First-principles data

1. AgAs₃ (space group R3̄m): GGA-PBEsol formation energy 0.15 eV per atom
2. Hf₄CuGa (space group I422): MS2 (remark: doubtful: it includes the strain energy of another functional's geometry) formation energy -0.26 eV per atom
3. GeSSe (space group I212121): HSE formation energy -0.34 eV per atom
4. TiAgIn (space group P63/mmc): GGA-PBEsol formation energy -0.08 eV per atom
5. Zn₄Si (space group I4̄2m): r²SCAN formation energy 0.31 eV per atom
6. La2AgSn3 (space group Cm): HSE formation energy -0.69 eV per atom
7. Ti2Pt2InBi (space group I-42d): PET-MAD-S 1.6+D3(BJ) (machine-learned potential) formation energy -0.70 eV per atom
8. VGa (space group Cmcm): RPA@r²SCAN (remark: doubtful: it includes the strain energy of another functional's geometry) formation energy -0.20 eV per atom